{"formula": "KNaAg2C4N4", "sg": "P2/m", "case": "at 8 GPa", "xc": "DFT-r2SCAN", "frequency of the lowest Γ-point optical mode (negative values denote imaginary frequencies) [cm^-1]": 15.94}
{"formula": "Zr₂Al", "sg": "I4/mcm, no. 140", "case": "uniaxial [100] strain of +3%", "xc": "EAM (force field)", "frequency of the lowest Γ-point optical mode (negative values denote imaginary frequencies) [cm^-1]": 56.82}